Calculated properties

BEEF-vdW predicts that a neutral La vacancy in La2Ir3PtSn4 in P-4m2, no. 115 (30-site supercell) has a density of electronic states g(E) within roughly 0.4 eV on either side of the Fermi level of 0.685 states/eV per atom.
r2SCAN meta-GGA predicts that a neutral Sb vacancy (next to 2 Au and 8 Ti) in Ti10AuSb5 in C2, no. 5 (32-site supercell) has a density of electronic states g(E) within roughly 0.4 eV on either side of the Fermi level of 0.978 states/eV per atom.
mBEEF predicts that a neutral Ti-on-Zr antisite (site 1 of 3) in Zr5TiN6 in P-3m1 (36-atom cell) has a density of electronic states g(E) within roughly 0.4 eV on either side of the Fermi level of 0.353 states/eV per atom.
HSE06 hybrid DFT predicts that a neutral Te vacancy (site 3 of 4) in Mo3VTe8 in Pmm2, no. 25 (24-site supercell) has a density of electronic states g(E) within roughly 0.4 eV on either side of the Fermi level of 0.196 states/eV per atom, a spin polarization P close to the Fermi level of -9.93 %, a net spin magnetic moment per cell of 1.7 μB and a largest on-site spin moment of 1.987 μB.
r2SCAN meta-GGA gives a P atom occupying an Ir lattice site in IrO2 in P42/mnm, no. 136 (1 out of 8) a density of electronic states g(E) within roughly 0.4 eV on either side of the Fermi level of 0.379 states/eV per atom.
GGA-PBEsol gives a neutral Pt-on-Ni antisite in CoPt9Ni2 in P4/mmm, no. 123 (48-site supercell) a density of electronic states g(E) within roughly 0.4 eV on either side of the Fermi level of 1.375 states/eV per atom, a spin polarization P close to the Fermi level of -29.49 %, a net spin magnetic moment per cell of 19.13 μB and a largest on-site spin moment of 2.023 μB.
GGA-PBEsol predicts that Sn substituting for Sb in MgAuSb in I-4m2 (under -2% of biaxial strain in the (001) plane, 12.5% Sn) has a density of electronic states g(E) within roughly 0.4 eV on either side of the Fermi level of 0.143 states/eV per atom.
r2SCAN meta-GGA gives a S atom occupying a Cl lattice site (site 1 of 3) in Ru2Cl5Br in Amm2, no. 38 (1 out of 20) a density of electronic states g(E) within roughly 0.4 eV on either side of the Fermi level of 0.673 states/eV per atom.
r²SCAN+D3(BJ)-ATM predicts that a neutral Pd-on-Y antisite in Y2TiPd9 in P4/mmm (24-atom cell) has a density of electronic states g(E) within roughly 0.4 eV on either side of the Fermi level of 0.564 states/eV per atom.
HSE06+D3(BJ) gives NbSn2S6 in C2/m a density of electronic states g(E) within roughly 0.4 eV on either side of the Fermi level of 0.163 states/eV per atom.
r²SCAN+D3(BJ)+SOC predicts that Ca2Cu3AlGe4 in P-4m2, no. 115 has a density of electronic states g(E) within roughly 0.4 eV on either side of the Fermi level of 0.254 states/eV per atom.
r2SCAN meta-GGA predicts that S substituting for Cl in Li2IrCl6 in R-3 (4.17% S) (remark: doubtful) has a density of electronic states g(E) within roughly 0.4 eV on either side of the Fermi level of 0.365 states/eV per atom, a spin polarization P close to the Fermi level of -51.75 %, a net spin magnetic moment per cell of 1 μB and a largest on-site spin moment of 0.650 μB.
r2SCAN meta-GGA predicts that a Pt atom occupying an Ag lattice site in Pd4AgZn5 in P4/mmm, no. 123 (1 out of 4) has a density of electronic states g(E) within roughly 0.4 eV on either side of the Fermi level of 0.248 states/eV per atom.
OFR2 predicts that Hf4InGaN2 in P-6m2 has a density of electronic states g(E) within roughly 0.4 eV on either side of the Fermi level of 0.331 states/eV per atom.
r²SCAN+D3(BJ)-ATM predicts that a P atom occupying a N lattice site (site 1 of 4) in HfNbCN in P4mm, no. 99 (25% P doping) has a density of electronic states g(E) within roughly 0.4 eV on either side of the Fermi level of 0.325 states/eV per atom.
GGA-PBEsol gives a Sn atom occupying a Ga lattice site in TaNiGa in P31m, no. 157 (1 out of 9) a density of electronic states g(E) within roughly 0.4 eV on either side of the Fermi level of 0.618 states/eV per atom.
HSE06 hybrid DFT predicts that Sc6SiSe3S2 in C2/m, no. 12 has a density of electronic states g(E) within roughly 0.4 eV on either side of the Fermi level of 0.359 states/eV per atom.
r2SCAN meta-GGA gives Ir5AuZn6 in Immm, no. 71 a density of electronic states g(E) within roughly 0.4 eV on either side of the Fermi level of 0.463 states/eV per atom.
optB88-vdW gives Ca2MgAu3Al4 in C222 a density of electronic states g(E) within roughly 0.4 eV on either side of the Fermi level of 0.500 states/eV per atom.
r2SCAN meta-GGA gives a substitutional As atom in hcp Co (1 out of 36) a density of electronic states g(E) within roughly 0.4 eV on either side of the Fermi level of 0.822 states/eV per atom, a spin polarization P close to the Fermi level of -65.76 % and a largest on-site spin moment of 1.862 μB.
MS-PBEl gives neutral interstitial O in Nb4Cr4CN3 in Amm2, no. 38 (24-site supercell) a density of electronic states g(E) within roughly 0.4 eV on either side of the Fermi level of 0.346 states/eV per atom.
GGA-PBEsol gives a neutral Au vacancy (site 5 of 5) in MgAu14Al in P4/mmm (32-atom cell) a density of electronic states g(E) within roughly 0.4 eV on either side of the Fermi level of 0.321 states/eV per atom.
HSEsol predicts that a Hf atom occupying a Zr lattice site in ZrPd3Ge2 in Pmc21, no. 26 (1 out of 4) has a density of electronic states g(E) within roughly 0.4 eV on either side of the Fermi level of 0.407 states/eV per atom.
N12 gives Ti2NbB4 in Immm, no. 71 a density of electronic states g(E) within roughly 0.4 eV on either side of the Fermi level of 0.345 states/eV per atom.